Computed values

compound; symmetry; method; Fröhlich binding energy for holes [meV]; electron Fröhlich polaron binding energy [meV]
SbSiTe3; R-3, no. 148; r²SCAN; 15; 6
Ga4As3P; P-43m, no. 215; r²SCAN; 6; 3
sphalerite-type CdSe; -; r²SCAN; 25; 9
GaAlSb2; P-4m2, no. 115; r²SCAN; 3; 2
chalcopyrite CuGaS2; -; r²SCAN; 20; 10
chalcopyrite ZnGeAs2; I-42d; r²SCAN; 2; 1
wurtzite-stannite Cu2CdGeS4; Pmn21, no. 31; r²SCAN; 19; 8
GaAl4Sb5; Imm2, no. 44; r²SCAN; 4; 3
Ga2S3; Cm, no. 8; r²SCAN; 78; 33
MgZn2N2; P-3m1, no. 164; r²SCAN; 89; 31
IrSb3; Im-3, no. 204; r²SCAN; 1; 2
double perovskite Sr2MgWO6; I4/m, no. 87; r²SCAN; 331; 243
Mg3ZnO4; Cm, no. 8; r²SCAN; 329; 101
MgZn3Se4; P-43m; r²SCAN; 35; 15
delafossite PrCuO2; -; r²SCAN; 150; 87
Cd2TeSe; I-42d; r²SCAN; 18; 8
Sc4C3; I-43d, no. 220; r²SCAN; 17; 22
3C-SiC; F-43m, no. 216; r²SCAN; 63; 37
cinnabar (HgS); P3221; r²SCAN; 44; 30
AgIn3P2Se2; P-4m2; r²SCAN; 13; 4
corundum-type In2O3; -; r²SCAN; 277; 59
trirutile MgTa2O6; -; r²SCAN; 275; 276
InGa3As4; P-43m; r²SCAN; 6; 2
B1 PbTe; -; r²SCAN; 6; 7